DFT results

Crystal, Theory, Length of the breaking N-H bond in the transition state [Å], H-Cl bond length in the transition state (forming bond) [Å], "Imaginary frequency of the transition state (magnitude, rigid slab) [1/cm]", "Q_ads^TS (Bader, net) [e]", "ZPE correction to E_a,fwd [eV]"
NH3* + Cl* → NH2* + HCl* step on Al-terminated ZrAl3(110) with the D0₂₃ structure, rev-vdW-DF2, 1.74, 1.38, 275, -0.85, -0.15